Calculated properties

A Ga atom occupying an Al lattice site (13-fold site) in β-Mn3Al9Si (1 in every 18 substituted) was studied in r²SCAN+rVV10 (remark: doubtful: the moment doesn't fit the electron count, so bands are partly filled on this k-mesh), where its total magnetic moment per cell equals 10.44 μB and its largest on-site spin moment equals 2.009 μB.

Within DFT-LDA, an As atom occupying an O lattice site (4-fold site) in pyrochlore In2Ge2O7 (1 in every 28 substituted) is found to have a total magnetic moment per cell of 1 μB and a largest on-site spin moment of 0.327 μB.

A neutral Mn antisite on the Cu site in Mn2Rh9Cu in P4/mmm, tetragonal (48-site supercell) was studied in DFT (r2SCAN) (remark: doubtful), where its total magnetic moment per cell equals 31.06 μB.

A neutral Mn antisite on the Cr site in Mn2Cr3AlSe8 in R-3m, rhombohedral (28-site supercell) was studied in DFT-LDA, where its total magnetic moment per cell equals 39 μB and its largest on-site spin moment equals 4.579 μB.

A neutral Bi antisite on the Se site (next to 6 Sb) in BiSb5Se3Te6 in P3m1, trigonal (45-site supercell) was studied in MS-B86bl (remark: doubtful: the moment doesn't fit the electron count, so bands are partly filled on this k-mesh), where its total magnetic moment per cell equals 0.540 μB and its largest on-site spin moment equals 0.056 μB.

A neutral vacancy on the Cd sublattice (site 2 of 2) in YCd2SbO6 in R3, rhombohedral (40-site supercell) was studied in DFT (r2SCAN), where its total magnetic moment per cell equals 2 μB and its largest on-site spin moment equals 0.205 μB.

Within hybrid DFT (HSE06), a Ta atom occupying a Ti lattice site (site 3 of 3) in Li2Ti3O7 in P21/m, monoclinic (1 in every 12 substituted) (remark: doubtful) is found to have a total magnetic moment per cell of 0.000 μB and a largest on-site spin moment of 0.234 μB.

Neutral interstitial As in AsNbO4 in P21, monoclinic (24-site supercell) was studied in DFT (PBEsol), where its total magnetic moment per cell equals 1 μB and its largest on-site spin moment equals 0.180 μB.

A Ge atom occupying a Ga lattice site in Y2Co2Ga in C2/m, monoclinic (1 in every 6 substituted) was studied in DFT (r2SCAN) (remark: doubtful), where its total magnetic moment per cell equals 10.88 μB.

Neutral interstitial vanadium in ScVP2O8 in C2/m, monoclinic (36-site supercell) was studied in DFT (PBEsol), where its total magnetic moment per cell equals 11 μB and its largest on-site spin moment equals 2.168 μB.

Within DFT (r2SCAN), Cd substituting for Bi (site 1 of 2) in MnBi2GeS6 in R3 (1 in 6) (remark: not the ground state; doubtful: the moment doesn't fit the electron count, so bands are partly filled on this k-mesh) is found to have a total magnetic moment per cell of 10.25 μB and a largest on-site spin moment of 4.124 μB.

Within hybrid DFT (HSE06), a Ta atom occupying a Cd lattice site in wurtzite CdTe in P63mc, hexagonal (1 in every 18 substituted) is found to have a total magnetic moment per cell of 3 μB and a largest on-site spin moment of 1.354 μB.

Within N12, a N atom occupying an O lattice site in Sr2CuO2Cl in R-3m, rhombohedral (1 in every 8 substituted) is found to have a total magnetic moment per cell of 1 μB and a largest on-site spin moment of 0.471 μB.

A neutral In vacancy in BaAgInP2 in C2/m (30-atom cell) was studied in DFT (r2SCAN), where its total magnetic moment per cell equals 0.945 μB and its largest on-site spin moment equals 0.246 μB.

A neutral B vacancy in GaAl4BN6 in P3 (72-atom cell) was studied in DFT (PBEsol), where its total magnetic moment per cell equals 3 μB and its largest on-site spin moment equals 0.493 μB.

Within PBEsol+SOC, a neutral vacancy on the Al sublattice in LiAlO2 in I41/amd, tetragonal (40-site supercell) is found to have a total magnetic moment per cell of 3 μB, a largest on-site spin moment of 0.465 μB and a largest orbital moment magnitude on any atom of 0.004 μB.

A Hg atom occupying a Ga lattice site (site 2 of 3) in In2Ga5Sb7 in I-4m2, tetragonal (1 in every 10 substituted) was studied in hybrid DFT (HSE06) (remark: doubtful), where its total magnetic moment per cell equals 0.000 μB and its largest on-site spin moment equals 0.000 μB.

Within DD-RSH-CAM, a neutral vacancy on the N sublattice in Al8NP7 in P-4m2, tetragonal (64-site supercell) (remark: doubtful) is found to have a total magnetic moment per cell of 1 μB.

Within DFT (PBEsol), a Hf atom occupying a Zn lattice site in kesterite-type Cu2ZnGeTe4 (1 in every 4 substituted) (remark: doubtful) is found to have a total magnetic moment per cell of 0.370 μB and a largest on-site spin moment of 0.115 μB.

A neutral vacancy on the S sublattice in RbEuS2O8 in C2/c, monoclinic (48-site supercell) was studied in DFT (r2SCAN), where its total magnetic moment per cell equals 26 μB and its largest on-site spin moment equals 6.239 μB.

V substituting for In in chalcopyrite AgInSe2 in I-42d (1 in 8) was studied in DFT (PBEsol), where its total magnetic moment per cell equals 1.926 μB and its largest on-site spin moment equals 1.682 μB.

A P atom occupying a C lattice site in β-CdC2O4 (1 in every 8 substituted) was studied in DFT (PBEsol), where its total magnetic moment per cell equals 1 μB and its largest on-site spin moment equals 0.151 μB.

Within DFT (r2SCAN), a Cr atom occupying a Sn lattice site (site 1 of 2) in ZrSn3Se8 in P-1, triclinic (1 in every 6 substituted) (remark: doubtful: the moment doesn't fit the electron count, so bands are partly filled on this k-mesh) is found to have a total magnetic moment per cell of 2.537 μB and a largest on-site spin moment of 2.971 μB.

A neutral Na antisite on the Ru site in NaSr2RuO6 in P21/c, monoclinic (40-site supercell) was studied in DFT (r2SCAN), where its total magnetic moment per cell equals 3 μB.

A neutral vacancy on the F sublattice in Na3PoF in Pm-3m, cubic (40-site supercell) was studied in DFT (PBEsol) (remark: doubtful: the moment doesn't fit the electron count, so bands are partly filled on this k-mesh), where its total magnetic moment per cell equals 0.750 μB and its largest on-site spin moment equals 0.011 μB.

Hg substituting for Sc in SrSc2O4 in Fd-3m (1 in 8) was studied in DFT (r2SCAN), where its total magnetic moment per cell equals 1 μB and its largest on-site spin moment equals 0.207 μB.

Within r²SCAN+rVV10, a Ca atom occupying a Cu lattice site in CuSiO3 in Pmma, orthorhombic (1 in every 8 substituted) (remark: not the ground state) is found to have a total magnetic moment per cell of 7 μB and a largest on-site spin moment of 0.729 μB.

Se substituting for I (site 3 of 3) in CuInBrI3 in P1 (1 in 15) was studied in DFT (PBEsol), where its total magnetic moment per cell equals 0.980 μB and its largest on-site spin moment equals 0.257 μB.

Within DFT (PBEsol), a neutral vacancy on the Br sublattice (site 1 of 2) in CaIn2PbBr6 in R3, rhombohedral (30-site supercell) is found to have a total magnetic moment per cell of 1 μB and a largest on-site spin moment of 0.137 μB.

Within DFT (r2SCAN), a P atom occupying an O lattice site in BaSr2GaO4F in I4/mcm, tetragonal (1 in every 16 substituted) is found to have a total magnetic moment per cell of 1 μB and a largest on-site spin moment of 0.369 μB.

Ag substituting for Si (site 1 of 2) in α-Si3N4 in P31c (1 in 24) was studied in DFT-LDA, where its total magnetic moment per cell equals 1.001 μB and its largest on-site spin moment equals 0.225 μB.

Within DFT (PBEsol), Se substituting for I (3-fold site) in AmI2 in P21/c (1 in 16) is found to have a total magnetic moment per cell of 55 μB and a largest on-site spin moment of 6.581 μB.